Simulation summary

epsilon-Fe3N by DFT-HSE06 → total magnetic moment per atom 2.26 μB/atom [experiment: saturation moment per atom 1.51 μB (average per Fe atom)]
FeCo2Al intermetallic (space group Fm-3m, No. 225) by WC → total magnetic moment per atom 1.24 μB/atom [experiment: saturation moment per atom 1.24 μB (bulk)]